First-principles data

compound, symmetry, case, method, result
SrRuIrO6, P312, -, HSE06, calculated direct gap Eg^dir 1.77 eV
Y2Pd6Sb3, P-62m, -, r2SCAN, σ_abs/V for a small spherical nanoparticle in water at λ = 400–700 nm 20 μm²/μm³; σ_abs/V for a small spherical nanoparticle in water at λ = 700–1350 nm 5.6 μm²/μm³
Y3IrSn, Cmcm, Mössbauer signal from 119Sn nuclei, r2SCAN, tin isomer shift referenced to SnO2 or CaSnO3 1.91 mm/s; QS(Sn) 1.45 mm/s; EFG Vzz (Sn) -16.8 ×10²¹ V/m²; Sn-site field-gradient asymmetry parameter 0.49
Co3PdSb12, R-3, -, r2SCAN, logarithmic volume derivative of the magnetic moment 5.79; bulk modulus B 86.3 GPa
HgNpS2, P-3m1, -, r2SCAN+rVV10, average volume per atom 28.3 Å^3/atom
Fe3CoAl4, P4/mmm, -, r2SCAN, magnetic moment 0.00 μB per atom
Sc5MnIr6, Immm, -, r2SCAN, average volume per atom 16.1 Å^3/atom
BaMg2AgAu4, R-3m, -, r2SCAN, reflectivity (450 nm) 69 %; reflectivity (550 nm) 71 %; reflectivity (633 nm) 70 %; reflectivity (650 nm) 71 %
W2As3, P21/m, -, r2SCAN, mean interband ε″ (800–2500 nm) 28
MgAu5Bi, P4/mmm, -, r2SCAN, perceptual lightness L* 89; a* 0.00; b* value 7; metric chroma C*ab 7
fct CoPt, -, -, r2SCAN, DOS(EF) (with SOC) 0.72 per eV per atom; cohesive energy with SOC 5.01 eV/atom
FeI3Br4, Imm2, -, r2SCAN+U+rVV10, electron DOS effective mass 7.1 mₑ; Nc at 300 K 4.7e+20 cm^-3; spacing of the two lowest conduction bands in the spin channel of the CBM 0.09 eV; mh* 2.8 mₑ; valence-band density-of-states effective mass 2.6 mₑ; valence-band effective DOS at 300 K 1e+20 cm^-3